Within r²SCAN+rVV10, the (010) surface of PaCo (space group Cmcm) (no spin) is found to have a surface formation energy of 1.56 J m-2. Within DFT (r2SCAN), the (100) surface of MnAg7O12 (space group F-43m, cubic) (treated as non-magnetic) is found to have a surface formation energy of 0.71 J m-2. The (0001) surface of Sr7CuIr16O48 (space group P31m) was studied in DFT (r2SCAN), where its surface formation energy equals 0.65 J m-2. Within DFT (r2SCAN), the (100) surface of Nb3AgY12O28 (space group P2, monoclinic) is found to have a surface formation energy of 1.11 J m-2. Within DFT (r2SCAN), the (0001) surface of Ta4GeC3 (space group R-3m) is found to have a surface formation energy of 1.37 J m-2. Within DFT (r2SCAN), the (101) surface of Ti4LuC2O4 (space group P2/m, monoclinic) is found to have a surface formation energy of 1.48 J m-2. The (211) surface of RuNb3 (space group Fm-3m, cubic) was studied in r²SCAN+rVV10, where its surface formation energy equals 3.07 J m-2. The (001) surface of dehydroxylated pyrophyllite (Al2Si4O11) (space group P-1) was studied in r²SCAN+D4, where its surface formation energy equals 0.12 J m-2. The (001) surface of Hf12O23 (space group P1, triclinic) was studied in DFT (r2SCAN), where its surface formation energy equals 1.10 J m-2. The (111) surface of Zn3CuMg2 (space group P4332, cubic) was studied in DFT (r2SCAN), where its surface formation energy equals 1.20 J m-2. Within DFT (r2SCAN), the (110) surface of ZrSb2 (zirconium diantimonide) (space group I4/mcm, tetragonal) is found to have a surface formation energy of 1.00 J m-2. The (001) surface of Al2TiGe (space group P42/mmc, tetragonal) was studied in DFT (r2SCAN), where its surface formation energy equals 1.40 J m-2. The (101) surface of CuLaSb2 (space group P4/nmm, tetragonal) was studied in r²SCAN+rVV10, where its surface formation energy equals 0.93 J m-2. The (112) surface of LaNdWO6 (space group I41cd) was studied in DFT (r2SCAN), where its surface formation energy equals 0.79 J m-2. Within r²SCAN+rVV10, the (111) surface of Cd14SnTe16 (space group P-42m) (remark: may be polar) is found to have a surface formation energy of 0.44 J m-2. Within r²SCAN+rVV10, the (011) surface of ZnAl2Te2Se2 (space group C2) (remark: may be polar) is found to have a surface formation energy of 0.54 J m-2. Within DFT (r2SCAN), the (100) surface of AlPd5Ni4Ti2 (space group P4/mmm, tetragonal) (treated as non-magnetic) is found to have a surface formation energy of 2.19 J m-2. The (100) surface of MnCo4Al5 (space group P4/m) was studied in DFT (r2SCAN), where its surface formation energy equals 2.10 J m-2. Within DFT (r2SCAN), the (10-17) surface of Ni3Ga2Si3 (space group R-3m) (no spin) is found to have a surface formation energy of 1.25 J m-2. Within DFT (r2SCAN), the (001) surface of Hf9Mg6N16 (space group P-42m, tetragonal) is found to have a surface formation energy of 1.37 J m-2. Within r²SCAN+rVV10, the (10-11) surface of AlGa7O12 (space group R-3, rhombohedral) is found to have a surface formation energy of 1.79 J m-2. The (116) surface of Zr3Ni4Sn3 (space group I-4m2) (no spin) was studied in DFT (r2SCAN), where its surface formation energy equals 1.79 J m-2. Within r²SCAN+rVV10, the (001) surface of Cd7Tl2Te10 (space group C2, monoclinic) is found to have a surface formation energy of 0.29 J m-2. The (101) surface of NiIrSi2 (space group Pmn21) (no spin) was studied in r²SCAN+rVV10, where its surface formation energy equals 2.08 J m-2. Within DFT (r2SCAN), the (1-10) surface of InMg11Se8S4 (space group P1, triclinic) is found to have a surface formation energy of 0.51 J m-2. The (20-21) surface of TaTi2B6 (space group P6/mmm, hexagonal) was studied in DFT (r2SCAN), where its surface formation energy equals 3.17 J m-2. Within DFT-PBEsol, the (10-11) surface of Tl2TiF6 (space group P-3m1) is found to have a surface formation energy of 0.11 J m-2. The (3-1-21) surface of Pd6Ba9O2 (space group R-3, rhombohedral) was studied in DFT-PBEsol, where its surface formation energy equals 0.48 J m-2. Within DFT (r2SCAN), the (120) surface of Cu2Pt3Li2 (space group Ibam, orthorhombic) is found to have a surface formation energy of 1.17 J m-2. Within DFT (r2SCAN), the (10-1-3) surface of Zr3Sc4RbN8 (space group R-3m, rhombohedral) is found to have a surface formation energy of 3.37 J m-2. Within r²SCAN+rVV10, the (211) surface of Rb2CdO2 (space group Pbcn) is found to have a surface formation energy of 0.50 J m-2. The (0001) surface of Zr3N2F6 (space group P-62m, hexagonal) was studied in DFT (r2SCAN), where its surface formation energy equals 0.75 J m-2.